Computed values

near-interface Ge dangling bond with three O back-bonds at GeO₂/Ge(001), distance from interface 2 into the amorphous GeO₂: 3.6 Å by HISS (remark: one site in one model; not converged with the cell's size; the same calculation in HSE06 missed its lab check) → +1/0 CTL with respect to the VBM of Ge 0.13 eV
a Ge dangling bond (backed by three Ge) with N in place of the Ge near the interface of Al2O3 on Ge(001), 0.3 Å into the Ge from interface 1, the upper (001) face of Ge against Al2O3 by TASK (remark: one site in one model; the same calculation in HSE06 missed its lab check) → 0/-1 CTL with respect to the VBM of Ge 0.65 eV
interstitial H near the interface of pseudomorphic Ge on Si(001), 2.7 Å into the Si from interface 1, bonded to 1 Ge + 1 Si at charge +1, bonded to 1 Si at charge -1 by HSE06 (remark: one site in one model; one charge is only metastable; its depth differs with its charge; this method missed its lab check) → +1/-1 CTL with respect to the VBM of Ge -0.24 eV, trap depth below the Ge conduction band, +1/-1 transition 0.69 eV, +1/-1 CTL with respect to the VBM of Si 0.72 eV, trap depth below the Si conduction band, +1/-1 transition 0.41 eV
•Ge≡Ge3 defect near the HfO₂/Ge(001) interface, top interface HfO₂/Ge(001), no. 1, 0.4 Å on the Ge side by HSE06 (remark: one site in one model; one charge is only metastable; a nearby site is lower; a lower state of another sort isn't counted; this method failed its lab check on Si and SiC) → +1/0 CTL with respect to the VBM of Ge -0.27 eV, trap depth below the Ge conduction band, +1/0 transition 0.93 eV, Fermi level above the amorphous HfO₂ VBM at which charge states +1 and 0 have equal formation energy 1.62 eV, (+1/0) charge transition level below the CBM of amorphous HfO₂ 3.94 eV